| Formula | Symmetry | Case | Method | Remark | Result |
|---|---|---|---|---|---|
| monoclinic Cu$_{2}$Ag | C2/m, no. 12 | - | r²SCAN | - | E$_{f}$ 0.08 eV per atom |
| Ti2PtSe6 | C2/m | - | r²SCAN | - | electronic density of states near the Fermi level (within about 0.2 eV) 0.095 states/eV per atom |
| CaCoCuSi2 | I-4m2 | - | PBEsol | without LO-TO splitting | highest phonon wavenumber at q = 0 (without LO–TO splitting) 367 cm^-1 |
| SrB2PtO6 | R-3 | - | BEEF-vdW | - | calculated bandgap 2.17 eV |
| monoclinic NbMoCr$_{3}$C$_{2}$ | Cm, no. 8 | +2% [001] uniaxial strain | r²SCAN | - | cell parameter a 8.510 Å; b-axis lattice constant 2.904 Å; c-axis lattice parameter 6.768 Å; theoretical density 8.106 g/cm^3; average nearest-neighbor distance ⟨d$_{NN}$⟩ 2.124 Å; shortest Cr nearest-neighbour distance 2.027 Å |
| Pt2NiGa | P4/mmm | - | PBEsol | - | volume 13.5 A^3/atom |
| tetragonal In$_{5}$CN$_{4}$ | I4/m, no. 87 | - | WC | doubtful: it includes the strain energy of another functional's geometry | E$_{f}$ 0.33 eV per atom |
| trigonal Cs$_{2}$ReF$_{6}$ | P$\bar{3}$m1, no. 164 | - | SevenNet-0+D3(BJ) (machine-learned potential) | - | volume 19.1 A^3/atom |